Computed values

CsRbPdI<sub>4</sub> in Pmmm
functional: r2SCAN+rVV10
conduction-band effective mass: 0.72 m_e

Sr3CaNp2N6 in C2/m, 237Np Mössbauer spectrum
functional: DFT-r2SCAN
Np isomer shift relative to NpAl<sub>2</sub>: -27 mm/s

Ba<sub>2</sub>Pd<sub>5</sub>P<sub>4</sub> in Fmmm
functional: DFT-r2SCAN
absorption cross section per particle volume (C<sub>abs</sub>/V) for a small sphere immersed in water, 400 to 700 nm: 23 μm²/μm³
absorption cross section per particle volume (C<sub>abs</sub>/V) for a small sphere immersed in water, 700 to 1350 nm: 9.0 μm²/μm³

CsTiVF6 in Imma
functional: r2SCAN+U
mean atomic volume: 16.5 Å^3/atom

Nb<sub>4</sub>Mo<sub>3</sub>Mn in P4/mmm
functional: DFT-r2SCAN
free-carrier plasma frequency: 5.07 eV
rms electron group velocity at E<sub>F</sub>: 5.26 ×10⁵ m/s
ρ<sub>0λ</sub> product: 10.8 ×10⁻¹⁶ Ω m²
ω<sub>p</sub>,min: 2.96 eV
max. plasma freq.: 5.84 eV
best-axis ρλ: 8.18 ×10⁻¹⁶ Ω m²

Gd<sub>2</sub>TeI<sub>2</sub> in R-3m
functional: r2SCAN+rVV10
computed band-gap energy (incl. SOC): 0.00 eV

α-pentatantalum trisilicide in I4/mcm
functional: DFT-r2SCAN
CIELAB lightness: 77
CIE 1976 a* coordinate: 0.00
color parameter b*: 5
C* value in CIELAB color space: 5

Sc<sub>2</sub>RhZn<sub>16</sub> in R3m
functional: DFT-r2SCAN
EFG V<sub>zz</sub> (Rh): 0.70 ×10²¹ V/m²
quadrupole asymmetry parameter for rhodium: 0.00